Calculated properties

When ScZrNiSi2 (C2/m) is calculated with r2SCAN, the volume per atom is 16.0 A^3/atom.
We ran r2SCAN on orthorhombic Zr2Hf3Ge3 (Cmcm) and found that its volume per atom is 19.3 A^3/atom.
When SrCoF5 (C2/c) is calculated with PBE+U, the volume per atom is 16.4 A^3/atom.
When RbCr2BrCl4 (P4/mmm) is calculated with PBE, the volume per atom is 36.8 A^3/atom.
When orthorhombic cesium europium chloride (CsEuCl3) (Pnma) is calculated with r²SCAN+rVV10, the volume per atom is 34.0 A^3/atom.
We ran r²SCAN+rVV10 on LiAg2VO4 (P-42c) and found that its volume per atom is 12.8 A^3/atom.
We ran r²SCAN+rVV10 on tetragonal YbOI (P4/nmm) and found that its volume per atom is 22.9 A^3/atom.
When monoclinic GdNa3F6 (P21/c) is calculated with r²SCAN+rVV10, the volume per atom is 14.0 A^3/atom.
We ran r2SCAN on ZrTiRh4Sn2 (P4/mmm) and found that its volume per atom is 16.2 A^3/atom.
When orthorhombic C3H3S2Br (Cmcm) is calculated with r²SCAN+D4, the volume per atom is 16.0 A^3/atom.
When FeRuAl2 (Fm-3m) (no spin) is calculated with r2SCAN, the volume per atom is 12.5 A^3/atom.
When Ba2RuH6 (Fm-3m) is calculated with HSE06, the volume per atom is 14.3 A^3/atom.
We ran r²SCAN+U on cubic MoNbF6 (Fm-3m) and found that its volume per atom is 17.6 A^3/atom.
When hexagonal Pd2OsSc6 (P-62m) is calculated with PBE, the volume per atom is 20.6 A^3/atom.
We ran r2SCAN on LuCdAl (P63mc) (no spin) and found that its volume per atom is 21.7 A^3/atom.
We ran r²SCAN+rVV10 on monoclinic ordered K0.2Li0.8Br (P21) and found that its volume per atom is 26.6 A^3/atom.